DFT results

formula; space group; case; theory; result
Ti2Mn2Ni2GaAl; P-4m2; -; PET-OMat-S (machine-learned potential); "isotropic shear modulus μ (Hill approximation) 86.68 GPa; polycrystalline Young's modulus (Hill) 224.2 GPa; elastic modulus C11 301.0 GPa; elastic modulus C12 110.8 GPa; elastic modulus C13 131.0 GPa; elastic modulus C33 282.2 GPa"
InGa2S3; C2/m; -; r2SCAN+D3(BJ); average volume per atom 23.2 Å³ per atom
C6H11NO2; Pna2_1; at p = 6 GPa; rVV10; average volume per atom 6.6 Å³ per atom
CsSnBiBr6; P-31m; -; HSE06; average volume per atom 43.6 Å³ per atom
AuZn3; Pmm2; -; HSE06; "electronic DOS in a window of about ±0.2 eV centered on the Fermi energy 0.188 states/eV per atom; average Fermi velocity 14.26 10⁵ m/s"
ordered Hf0.5Zr0.5TiCrRu; P-4m2; -; SevenNet-l3i5 (machine-learned potential); "elastic modulus C44 9.78 GPa; isotropic Poisson ratio (VRH) 0.442; polycrystalline longitudinal sound velocity 4.795 km/s; polycrystalline transverse sound velocity 1.541 km/s; Debye temperature from elastic constants 207.6 K"
VCo3Pd2; C2/m; -; PET-OMat-S (machine-learned potential); heat of formation -0.03 eV/atom
Ti5Cu7; P-3m1; -; PBEsol; "electronic DOS in a window of about ±0.4 eV centered on the Fermi energy 1.089 states/eV per atom; spin polarisation of the electronic states near the Fermi level 6.54 %"
AuCoO2; P63/mmc; -2.25% uniaxial strain along [0001]; MS-PBEl; "E_strained − E_unstrained 6.556 meV atom⁻¹; σ_uniaxial (tensile > 0) -8.420 GPa"
Ba2AuZn2Sb3; P6_3/mmc; at p = 0.5 GPa; PBEsol; average volume per atom 28.7 Å³ per atom
Ta2WFe; P4/mmm; magnetic moments reversed on every other (110) plane; PBEsol; magnetic moment per atom 0.00 Bohr magnetons per atom
ordered LaAgAl0.5In0.5Ga2; Pmm2; -; HSE06; average volume per atom 21.6 Å³ per atom
V5S2; I4/mmm; -; rVV10; lowest zone-center optical phonon frequency (negative if imaginary) 39.78 cm^-1
PtCoO2 delafossite; -; under uniaxial strain of -1.5% in the [0001] direction; PBEsol; average volume per atom 10.0 Å³ per atom
W2Co3Al; P4/mmm; lattice parameters set to Ti2Co3Al values; TM; magnetic moment per atom 0.78 Bohr magnetons per atom
Ca2LaInS4; P2/m; -; HSE06; calculated band gap 0.44 eV